{"compound": "W on Ga's site near the interface of amorphous Al2O3 on amorphous InGa3Zn2O8", "system": "0.6 Å into the amorphous InGa3Zn2O8 from interface 1, at a site bonded to 4 O", "method": "HSE06 hybrid DFT", "remark": "one site in one model; one charge is only metastable; the glass itself may hold the carrier; includes a wider rearrangement of the stack; not converged with the cell's size; includes rebonding", "ε_vert(+1→+2) − E_VBM(a-InGa3Zn2O8) [eV]": 0.60, "relaxation energy after the vertical transition from charge +1 to +2 [eV]": 2.59, "mass-weighted displacement ΔQ between charge states +2 and +1 [amu^½ Å]": 19.9}